Q: What does the study of a defect (r2SCAN+rVV10, against HSE06's band edges) give for the point defect H$_\text{i}$ in HgCdBe$_2$Te$_4$ (I-4)?
A: The defect's formation energy in mid-gap, under the growth that favours it is 2.02 eV.

Q: What does the study of a defect (r2SCAN, against HSE06's band edges) give for the point defect H$_\text{i}$ in AgZn$_2$GaTe$_4$ (I-42m)?
A: The defect's formation energy in mid-gap, under the growth that favours it is 1.92 eV.